Calculated properties

We ran r2SCAN+rVV10 on SrGe2P2 in R-3m (-0.75% uniaxial strain along [0001]) and found that its average transverse strain is 0.140 %.
We ran DFT-r2SCAN on trigonal MgZnO₂ in P3m1 (ε_[11-20] = -3%, uniaxial) and found that its average transverse strain is 1.024 %.
We ran DFT-r2SCAN on WNi7 in P-6m2 (+3% uniaxial strain along [1-100]) and found that its average transverse strain is -0.891 %.
When rhombohedral C₄Si in R3m (ε_[0001] = -1.2%, uniaxial) is calculated with DFT-r2SCAN, the average transverse strain is 0.126 %.
When SiO2 in P6322 (-1.6% uniaxial strain along [0001]) is calculated with DFT-HSE06, the average transverse strain is 0.560 %.
We ran DFT-r2SCAN on hexagonal Ti₄SnSiC₂ in P-6m2 (ε_[11-20] = +1%, uniaxial) and found that its average transverse strain is -0.219 %.
When TiVO4 in I41md (+2% uniaxial strain along [100]) is calculated with DFT-r2SCAN (remark: doubtful: the reference from which the result counts may be unsound), the average transverse strain is -0.321 %.
We ran DFT-r2SCAN on MgHf4N5 in I4/m (+0.75% uniaxial strain along [001]) and found that its average transverse strain is -0.124 %.